SOGGA run on Ni11YSi (space group #12), v_Ni^{0} (next to 8 Ni and 2 Si), 26-atom cell, from the pure elements (remark: doubtful: it includes the strain energy of another functional's geometry) finished: defect formation enthalpy ΔH_f = 1.66 eV
r2SCAN+SOC run on Au9PdPt2 (space group #123), v_Au^{0} (site 1 of 4), 24-atom cell, from the pure elements (remark: doubtful: it includes the strain energy of another functional's geometry) finished: defect formation enthalpy ΔH_f = 0.96 eV
rev-vdW-DF2 run on Pd3RhCa4 (space group #123), Rh_Pd^{0} (site 1 of 3), 32-atom cell, from the pure elements (remark: doubtful: it includes the strain energy of another functional's geometry) finished: defect formation enthalpy ΔH_f = 1.13 eV
HSE06 run on Fe2BaF8 (space group #5), v_Fe^{0}, 33-atom cell, from the pure elements (remark: doubtful: it includes the strain energy of another functional's geometry) finished: defect formation enthalpy ΔH_f = 12.87 eV
r2SCAN+D3(BJ)-ATM run on RhIr2RuLa6 (space group #146), Ru_Ir^{0} (next to 6 La and 1 Ru), 30-atom cell, from the pure elements finished: defect formation enthalpy ΔH_f = 1.25 eV
r2SCAN+D3(BJ)-ATM run on AlRh9V2 (space group #123), Rh_V^{0}, 48-atom cell, from the pure elements finished: defect formation enthalpy ΔH_f = 1.94 eV
HSE06 run on Rh6BaGe4 (space group #187), v_Rh^{0} (12-fold site), 33-atom cell, from the pure elements (remark: doubtful: it includes the strain energy of another functional's geometry) finished: defect formation enthalpy ΔH_f = 1.31 eV
PET-OMat-S (machine-learned potential) run on LaPdIn (space group P31m), neutral Pd vacancy (next to 6 In and 3 La), 27-atom cell, from the pure elements finished: defect formation enthalpy ΔH_f = 1.56 eV
r²SCAN run on Ga5InP3As3 (space group #156), Li_i^{0}, 36-atom cell, from the pure elements finished: defect formation enthalpy ΔH_f = 0.54 eV
AM05 run on CoRuSrO6 (space group #149), Ru_i^{0}, 27-atom cell, from the pure elements (remark: doubtful: it includes the strain energy of another functional's geometry) finished: defect formation enthalpy ΔH_f = -0.96 eV
MS0 run on NaCsSe (space group #129), Se_i^{0}, 24-atom cell, from the pure elements (remark: doubtful: it includes the strain energy of another functional's geometry) finished: defect formation enthalpy ΔH_f = 0.51 eV
PBEsol run on GaPd2Mg (space group #225), v_Ga^{0}, 32-atom cell, from the pure elements finished: defect formation enthalpy ΔH_f = 2.28 eV
PET-OMat-S (machine-learned potential) run on LaRhAsO (space group P4/nmm), neutral La vacancy, 32-atom cell, from the pure elements finished: defect formation enthalpy ΔH_f = 5.64 eV
PET-MAD-S 1.6 (machine-learned potential) run on RhLa2Ge (space group #38), Rh_i^{0}, 24-atom cell, from the pure elements finished: defect formation enthalpy ΔH_f = 0.13 eV
HSE06 run on Y2SnN (space group R-3m), neutral N vacancy, 28-atom cell, from the pure elements (remark: doubtful: it includes the strain energy of another functional's geometry) finished: defect formation enthalpy ΔH_f = 4.49 eV
mBEEF run on Mg2HgZn5S8 (space group P3m1), neutral S vacancy (site 8 of 8), 64-atom cell, from the pure elements (remark: doubtful: it includes the strain energy of another functional's geometry) finished: defect formation enthalpy ΔH_f = 4.29 eV
LAK run on Pd3Pt4TiSi8 (space group #6), Si_Pt^{0} (site 4 of 4), 32-atom cell, from the pure elements (remark: doubtful: it includes the strain energy of another functional's geometry) finished: defect formation enthalpy ΔH_f = 3.15 eV
SevenNet-l3i5 (machine-learned potential) run on PdRhFe2 (space group #123), Pd_Fe^{0}, 32-atom cell, from the pure elements finished: defect formation enthalpy ΔH_f = 0.01 eV
PBEsol run on Zn5Ag (space group #189), v_Zn^{0} (next to 2 Ag and 10 Zn), 36-atom cell, Zn-rich (remark: doubtful) finished: defect formation enthalpy ΔH_f = 0.34 eV
r2SCAN-L run on Pb2TeO5 (space group P-1), neutral Te-on-Pb antisite (site 2 of 2), 32-atom cell, from the pure elements (remark: doubtful: it includes the strain energy of another functional's geometry) finished: defect formation enthalpy ΔH_f = 0.36 eV
PET-OMat-S (machine-learned potential) run on Ru6Al5P (space group Immm), neutral Al vacancy (site 1 of 3), 24-atom cell, from the pure elements finished: defect formation enthalpy ΔH_f = 3.39 eV
r²SCAN run on Ta3MgB8 (space group #191), H_i^{0}, 48-atom cell, from the pure elements finished: defect formation enthalpy ΔH_f = 1.00 eV
LDA run on Sc3C (space group #166), v_Sc^{0} (3-fold site), 36-atom cell, Sc-rich (remark: doubtful: it includes the strain energy of another functional's geometry) finished: defect formation enthalpy ΔH_f = 4.28 eV
PET-OMat-S (machine-learned potential) run on AuKBr6 (space group #2), v_Br^{0} (3-fold site), 32-atom cell, from the pure elements (remark: doubtful: it relaxed to a cell whose proportions differ from the given one's by over 8%) finished: defect formation enthalpy ΔH_f = 1.25 eV